First-principles data

PET-OMat-S (machine-learned potential) predicts that AlTa3C2 MAX phase ((10-10) biaxial strain, ε = +2.4%) has an energy relative to the unstrained cell of 19.16 meV/atom and a mean in-plane stress, positive in tension of 9.154 GPa.
MACE-MPA-0 (machine-learned potential) predicts that GeSi4C (P3m1) (+2% biaxial strain in the (0001) plane, other dimensions held) has an energy relative to the unstrained cell of 7.134 meV/atom and a mean in-plane stress, positive in tension of 3.175 GPa.
Tersoff (force field) predicts that SiO2 (#82) ((110) biaxial strain, ε = +0.75%) has an energy relative to the unstrained cell of 0.515 meV/atom and a mean in-plane stress, positive in tension of 0.670 GPa.
GGA-PBEsol predicts that Al2InN3 (#156) ((0001) biaxial strain, ε = -3%) has an energy relative to the unstrained cell of 27.28 meV/atom and a mean in-plane stress, positive in tension of -12.47 GPa.
GGA-PBE predicts that Sb2Pb2O7 (Fd-3m) (+2% uniaxial strain along [110]) has an energy relative to the unstrained cell of 0.328 meV/atom and a uniaxial stress, positive in tension of 3.364 GPa.
EAM (force field) predicts that Al3Ni3WTi (#160) (sheared by +1.2% between the [11-20] and [0001] axes) has an energy relative to the unstrained cell of 0.054 meV/atom and a shear stress of 0.101 GPa.
PET-MAD-S 1.6 (machine-learned potential) gives RuNiGe2 (P21/m) (+2.4% biaxial strain in the (001) plane) an energy relative to the unstrained cell of 12.63 meV/atom and a mean in-plane stress, positive in tension of 5.666 GPa.
PET-OMat-S (machine-learned potential) predicts that Ti4CN3 (#12) (under uniaxial strain of +1.6% in the [100] direction, other dimensions fixed) has an energy relative to the unstrained cell of 3.629 meV/atom and a uniaxial stress, positive in tension of 7.378 GPa.
GGA-PBEsol gives cubic perovskite ZrBaO3 (-2.25% (001) biaxial strain, out-of-plane dimension fixed) an energy relative to the unstrained cell of 20.40 meV/atom and a mean in-plane stress, positive in tension of -10.36 GPa.
r²SCAN predicts that SnTiBa2O6 (#123) ((001) biaxial strain, ε = -1%) has an energy relative to the unstrained cell of 3.192 meV/atom and a mean in-plane stress, positive in tension of -3.519 GPa.
Stillinger-Weber (force field) gives Cd5HgS2Se4 (P3m1) (+0.8% biaxial strain in the (0001) plane) an energy relative to the unstrained cell of 1.267 meV/atom and a mean in-plane stress, positive in tension of 0.932 GPa.
PET-OMat-S (machine-learned potential) gives PbCo4Fe2Si (#166) ((0001) biaxial strain, ε = +0.5%) an energy relative to the unstrained cell of 0.506 meV/atom and a mean in-plane stress, positive in tension of 1.280 GPa.
GGA-PBEsol gives SiGe (#51) ((010) biaxial strain, ε = -3%) an energy relative to the unstrained cell of 22.14 meV/atom and a mean in-plane stress, positive in tension of -5.352 GPa.
GGA-PBE gives VTaO5 (#31) ((100) biaxial strain, ε = +3%) an energy relative to the unstrained cell of 14.01 meV/atom and a mean in-plane stress, positive in tension of 5.039 GPa.
PET-OMat-S (machine-learned potential) predicts that HgCdTe2 (#160) (+4.5% [0001] uniaxial strain) has an energy relative to the unstrained cell of 11.06 meV/atom and a uniaxial stress, positive in tension of 2.172 GPa.
r²SCAN predicts that Sn4Pt (#68) (+3% [001] uniaxial strain) (remark: doubtful: the k-mesh, or the interpolation on it, may be too coarse) has an energy relative to the unstrained cell of 7.563 meV/atom and a uniaxial stress, positive in tension of 3.385 GPa.